Task: estimate the optB88-vdW//rev-vdW-DF2 result for MoH2Cp2 adsorbed on Si-terminated tetragonal MoSi2(112) precovered with 19.4 Mo per nm² (1.65 nm² cell) (remark: the same calculation in rev-vdW-DF2 missed its lab check on clean surfaces; an adsorbate's ring lies on the surface, and has nearly left its metal; an adsorbed state may be short-lived).
Answer: adsorbate binding energy (negative = attractive) -4.32 eV

Task: estimate the vdW-DF2 result for the clean Ni(100) surface with adsorbed methanol (adsorbed without dissociation, 1.04/nm²) (remark: the same calculation in r2SCAN+rVV10 missed its lab check).
Answer: electronic adsorption energy ΔE_ads, exothermic negative -0.47 eV

Q: What does ωB97M-V//r²SCAN+rVV10 give for SiMeCl3 adsorbed on bare monoclinic HfO2(-111) (adsorbed without dissociation, 0.76/nm²) (remark: not checked against measurements; at best metastable, as a reacted form is lower in r2SCAN+rVV10)?
A: The electronic adsorption energy ΔE_ads, exothermic negative is -1.67 eV.

Q: What does optB88-vdW//rev-vdW-DF2 give for Ru(CO)5 on the (0001) surface of ruthenium precovered with 3.8 CO species per nm² (lateral cell area: 1.59 nm²) (remark: the same calculation in rev-vdW-DF2 missed its lab check on clean surfaces; a ligand is bound by another atom than usual; it may split as it lands)?
A: The adsorbate binding energy (negative = attractive) is -3.95 eV.

Q: What does r²SCAN+rVV10//rev-vdW-DF2 give for CH3NCH2 adsorbed on O-precovered (11.8 nm⁻²) Si-terminated Mo3Si(110) (lateral cell area: 1.35 nm²) (remark: the same calculation in rev-vdW-DF2 missed its lab check on clean surfaces; the surface itself rearranges; the layer rearranges into a higher form than its reference, and a lower one may exist; the layer has a lower arrangement that the search missed)?
A: The adsorbate binding energy (negative = attractive) is -2.65 eV.

Q: What does RPBE//rev-vdW-DF2 give for adsorbed Si3H8 on CoSi(100) (mixed Co/Si termination, PF3 precoverage 4.3 nm⁻²) (lateral cell area: 1.17 nm²) (remark: the same calculation in rev-vdW-DF2 missed its lab check on clean surfaces)?
A: The adsorbate binding energy (negative = attractive) is 0.07 eV.

Task: estimate the optB88-vdW//rev-vdW-DF2 result for Mo(acac)3* on Mo(110) with 14.3 Zn* per nm² (1.75 nm² cell, acac: acetylacetonate) (remark: the same calculation in rev-vdW-DF2 missed its lab check on clean surfaces).
Answer: adsorbate binding energy (negative = attractive) -0.90 eV

Q: What does RPBE-D3//r²SCAN+rVV10 give for ZnEt2 adsorbed on AlN(0001), with OH on three in four of the top Al atoms and H2O on the rest (coverage 1.00 per nm², intact) (remark: not checked against measurements; the slab has an unscreened polarization field; the surface is metastable, as it has a lower form)?
A: The electronic adsorption energy ΔE_ads, exothermic negative is -0.54 eV.

Q: What does rev-vdW-DF2//r²SCAN+rVV10 give for Sn(NMe2)4 adsorbed on a free monolayer of WS2 (adsorbed without dissociation, 0.72/nm²) (remark: not checked against measurements)?
A: The electronic adsorption energy ΔE_ads, exothermic negative is -0.70 eV.

Q: What does rev-vdW-DF2 give for H2O adsorbed on Si-terminated MnP-type RhSi(011) (axes b < a < c) precovered with 12.6 Si per nm² (1.58 nm² cell) (remark: this method missed its lab check on clean surfaces; the surface itself rearranges; the layer rearranges into a higher form than its reference, and a lower one may exist; the search may have missed a lower arrangement of the layer)?
A: The adsorbate binding energy (negative = attractive) is -0.45 eV and the ΔE_ads relative to the clean surface (positive = weaker adsorption) is 0.20 eV.

Q: What does ωB97M-V//r²SCAN+rVV10 give for pyridine adsorbed on GaAs(110), with one OH on each top Ga and one H on each top As (coverage 0.74 per nm², intact) (remark: not checked against measurements; the surface is metastable, as it has a lower form)?
A: The electronic adsorption energy ΔE_ads, exothermic negative is -0.75 eV.

Q: What does rev-vdW-DF2//r²SCAN+rVV10 give for N2O on anatase TiO2(101) after fluorination to 5.2 terminal and 5.2 bridging F per nm² (adsorbed without dissociation, 0.86/nm²) (remark: not checked against measurements)?
A: The electronic adsorption energy ΔE_ads, exothermic negative is -0.16 eV.

Q: What does r²SCAN+rVV10 give for Ru(EtCp)2 adsorbed on bare In0.5Ga0.5As(110) (coverage 0.51 per nm², intact) (remark: this method missed its lab check; the alloy is an ordered stand-in)?
A: The electronic adsorption energy ΔE_ads, exothermic negative is -1.01 eV.

Q: What does RPBE//rev-vdW-DF2 give for H2O2 on the (111) surface of iridium precovered with 2.9 CH2CHCH2 species per nm² (lateral cell area: 1.03 nm²) (remark: the same calculation in rev-vdW-DF2 missed its lab check on clean surfaces)?
A: The adsorbate binding energy (negative = attractive) is 0.09 eV.

Task: estimate the RPBE//rev-vdW-DF2 result for the PF3/RhAl(110) adsorption system (Al/Rh-terminated, 11.9 Al/nm² preadsorbed) (lateral cell area: 1.01 nm²) (remark: the same calculation in rev-vdW-DF2 missed its lab check on clean surfaces).
Answer: adsorbate binding energy (negative = attractive) 0.16 eV and ΔE_ads relative to the clean surface (positive = weaker adsorption) 1.35 eV

Q: What does vdW-DF2 give for ZrCl4 on the clean W-terminated WC(0001) surface (adsorbed without dissociation, 1.14/nm²) (remark: the same calculation in r2SCAN+rVV10 missed its lab check; partly dissociated, with a bond stretched by over 18%; at best metastable, as a reacted form is lower in r2SCAN+rVV10)?
A: The electronic adsorption energy ΔE_ads, exothermic negative is -1.38 eV.